Calculated properties

Within PET-OMat-S (machine-learned potential), CoNiTe4 in P2_1/c is found to have an E_mix (ref. NiTe2 and CoTe2, both Pa-3) of 2.098 meV atom⁻¹.